Calculated properties

At the PBEsol on r²SCAN+rVV10 geometries level, a slab model of the orthorhombic Pbcn Hf0.5Zr0.5O2 (100) surface (free-standing, 6 cation layers) (indexed on a 4.9 × 5.7 × 5.2 Å cell, Hf and Zr in alternate planes, at +1.5% biaxial strain, bare) (remark: not checked against measurements) shows an E_surf (mean of both faces, relative to the equally strained crystal) of 1.73 J/m2, a total energy minus that of the strain-free bulk P21/c structure of 702.8 meV per cation, a bulk energy change from the unstrained monoclinic (P21/c) phase to the parent crystal at the slab's strain of 153.8 meV per cation and a magnitude of the vacuum-level step across the film of 0.00 eV.
At the RPBE//r²SCAN+rVV10 level, the reaction Al* + 3 F* + 3 Sn(acac)2(g) → Al vacancy + Al(acac)3(g) + 3 SnF(acac)(g) at a top Al atom (originally bonded to 3 O and 3 F) on fluorinated α-Al2O3(0001), with 15.3 F per nm² (1.37 nm² cell) (remark: r2SCAN+rVV10 missed its lab check on which materials etch) shows a ΔE_rxn per atom removed (overall reaction) of 0.54 eV.
At the rev-vdW-DF2 level, substitutional P at the Ni site 1.4 Å below the Al-terminated NiAl(100) surface (remark: metastable, as the impurity lies over 1 eV lower away from the site) shows a vertical position of P above the clean surface's outermost atoms of -1.64 Å, an off-site displacement of P of 0.35 Å, a d_min(P–Ni) of 2.42 Å, a d_min(P–Al) of 2.45 Å, a net Bader charge of P of -1.85 e and a maximum atomic displacement d_max in the host of 0.26 Å.
According to r²SCAN+rVV10, Pca2₁ ZrO2 with 6.25% Gd on cation sites, compensated by vacancies on 1.56% of O sites ((001) film at -2% biaxial strain, one quasi-random Zr30Gd2O63 cell) has a Gd effective coordination number of 7.0, a mean bond length of gadolinium atoms of 2.313 Å, a Zr effective coordination number of 6.7, a mean bond length of zirconium atoms of 2.128 Å, an O effective coordination number of 3.4 and a mean bond length of oxygen atoms of 2.133 Å.
At the binary-encounter-Bethe (BEB) theory on Hartree-Fock orbitals with an ωB97M-V threshold level, gaseous ZnMe(nPr) (name: methyl(propyl)zinc) (remark: not checked against measurements) shows a total electron ionization cross section at 70 eV of 14.1 Å², a total electron ionization cross section at 100 eV of 13.8 Å², a total electron ionization cross section at 200 eV of 11.2 Å², a total electron ionization cross section at 500 eV of 6.85 Å² and a total electron ionization cross section at 1000 eV of 4.27 Å².
According to DFT (PBEsol), Mg-doped rutile TiO2 with 1 Mg replacing Ti and 1 O vacancy per 8 formula units (lowest arrangement found, (101) film clamped to the lattice of IrO2, space group P1, the ideal rutile cell's axes) (remark: the same calculation in PBEsol on the r2SCAN+rVV10 structure missed its lab check; for one orientation of the dopants) has an aa component of the electronic dielectric tensor of 6.19, an ε^∞_bb of 6.02 and an optical dielectric constant along the c axis of 6.85.
At the scalar-relativistic ωB97M-V level, an isolated system of one neutral fluorine atom and one neutral tellurium atom (lowest electronic state found, classical scattering by the repulsive part of the potential, by centre-of-mass energy) (remark: not checked against measurements) shows a momentum-transfer cross section at 100 eV of 3.25 Å², a momentum-transfer cross section at 300 eV of 1.98 Å², a momentum-transfer cross section at 1000 eV of 0.968 Å² and a momentum-transfer cross section at 3000 eV of 0.450 Å².
At the one-shot HSE06 on r²SCAN+rVV10 orbitals and geometries level, a free-standing (100) slab of polar orthorhombic (Pca21) ZrO2 with 6 cation layers (polar axis c, at -1.5% biaxial strain, bare) (remark: not checked against measurements) shows an E_surf (mean of both faces, relative to the equally strained crystal) of 1.39 J/m2, a total energy minus that of the strain-free bulk P21/c structure of 441.5 meV per cation and a bulk energy change from the unstrained monoclinic (P21/c) phase to the parent crystal at the slab's strain of 81.4 meV per cation.
According to binary-encounter-Bethe (BEB) theory on Hartree-Fock orbitals with an ωB97M-V threshold, gaseous Si(iPr)Cl2 (name: dichloro(isopropyl)silicon) (remark: not checked against measurements) has a total electron ionization cross section at 10 eV of 0.277 Å², a total electron ionization cross section at 12 eV of 0.559 Å², a total electron ionization cross section at 15 eV of 1.99 Å², a total electron ionization cross section at 20 eV of 5.94 Å², a total electron ionization cross section at 30 eV of 11.5 Å² and a total electron ionization cross section at 50 eV of 16.1 Å².
According to rev-vdW-DF2//r²SCAN+rVV10, the reaction Hf(NMe2)4 → C8H23HfN4* + H* (by C-H scission; Hf(NMe2)4 = tetrakis(dimethylamido)hafnium) at a full inhibitor layer of 1,3-diisopropylimidazol-2-ylidene (bound by IiPr → C9H15N2* + ½ H2; 1.3 per nm²), less one molecule per cell, on clean W(110) surface (1.48 nm² cell) (remark: not checked against measurements; an unconfirmed saddle; its electronic state is in doubt) has a transition-state energy referenced to the reactants at infinite separation of -2.03 eV, an activation barrier from the adsorbed state of 0.34 eV and an inhibitor-induced shift in transition-state energy (inhibited minus uninhibited surface, each at its best site) of 1.01 eV.
According to transition-state theory on optB88-vdW//r²SCAN+rVV10, the reaction O-H* + Mo(NtBu)2(NMe2)2 → O-Mo(NtBu)2(NMe2)* + HNMe2 (Mo(NtBu)2(NMe2)2 = bis(tert-butylimido)bis(dimethylamido)molybdenum) at a full inhibitor layer of trimethoxy(propyl)silane (bound by Si(nPr)(OMe)3 + H* → SiC5H13O2* + CH4O; 2.8 per nm²) on amorphous SiO2 with 4.1×10¹⁴ OH/cm² (1.45 nm² cell, gas at 10 Pa) (remark: not checked against measurements; from a constrained structure, not a true saddle; one patch of a glass that a learned potential made; the final products' energy is unknown; the slab has a lower form; with estimated vibrations) has a log10(r_net / s⁻¹) per site at 150 °C, competing reactions neglected of -58.3, a log10(r_net / s⁻¹) per site at 250 °C, competing reactions neglected of -48.7 and a log10(r_net / s⁻¹) per site at 350 °C, competing reactions neglected of -42.2.
At the PBEsol on HSE06 geometries level, the vacancy–P complex (VSi–PGe) in zinc-blende GeSi (F-43m) (an ordered alloy, charge 0, spin 1/2, about Cs symmetry, nucleus: Si with 4 Ge at 2.40 to 2.41 Å, 6.1 Å from the atom with the most spin, mean of 2 alike) (remark: the isotropic part lacks core polarization) shows an isotropic HFCC of ²⁹Si of -12.7 MHz and a ²⁹Si dipolar hyperfine coupling T (A∥ = a_iso + 2T) of -2.25 MHz.
According to hybrid DFT (HSE06), a Bi substitutional on S (BiS) in 2H-moly disulfide (remark: not checked against measurements) has a 300 K emission peak width (FWHM) for capture of a CBM electron by the 0 charge state of 0.17 eV.
At the B3LYP-D4/C-PCM level, the third transition state in the aqueous cleavage of the Si-O bond of SiF3-OSiH3 (a cluster model of SiO2) by water (helped by F⁻) (3 further explicit waters, etchant at 1 mol/L, associative path; at this point: 2 H transfers) shows a Si–O(leaving group) distance of 1.795 Å and an absolute value of the imaginary frequency of 699 cm-1.
At the PBE0-D3(BJ)//ωB97X-D3(BJ) level, the reactant complex (RC) of HfI4(g) + Si(OH)(CH3)(OSiH3)2(g) → Hf(OSi(CH3)(OSiH3)2)I3(g) + HI(g) (singlet; second reactant: a molecular model of a silanol beside a methyl; surface modeled: a low-k organosilicate) (remark: not checked against measurements) shows an enthalpy relative to the separated reactants at 298 K of -75.9 kJ mol⁻¹.
According to LAK ΔSCF on r²SCAN geometries, a Ga atom (neighbours O at 1.81, 1.86, 1.91 and 1.92 Å; nearest metal Ga at 2.78 Å; 2.18 Å from the defect) at an O vacancy (charge +2; the missing O was bonded to 3 Ga; nearest metals Ga at 2.2 Å, Ga at 2.2 Å, Ga at 2.8 Å, Ga at 3.3 Å and Zn at 3.4 Å) in amorphous gallium zinc oxide with an atomic Ga:Zn ratio of 2:1 (remark: not checked against measurements; a learned potential made the glass; includes a lasting rearrangement of the glass; without the cell's charged background, about 0.2 eV higher per unit of positive charge) has a ΔBE(Ga 2p) relative to the Ga mean in the defect-free film of 0.67 eV.